First-principles data

| Crystal | Symmetry | Case | Theory | Calculated band gap [eV] |
|---|---|---|---|---|
| W2RhAg | P4/mmm | - | HSE06 | 0.00 |
| Ti4Ni3Pt3 | C2/m, No. 12 | superlattice with 2/2 periodicity | HSE06 | 0.00 |